First-principles data

Q: What does r2SCAN meta-GGA give for RuMgO4 in P2/c?
A: The bulk modulus is 146 GPa.

Q: What does B3LYP give for Ca3Zr4VAs8O32 in Fmm2 (remark: the magnetic order is undecided)?
A: The magnetic moment is 0.06 μB per atom.

Task: estimate the r2SCAN meta-GGA result for PdTa in P4/nmm.
Answer: formation energy -0.38 eV per atom

Q: What does HSE06 with spin-orbit coupling where it matters, averaged at 300 K, over all directions give for Sn2Hg3Ag4Se9 in P1?
A: The mean hole mass in HSE06 is 0.87 mₑ.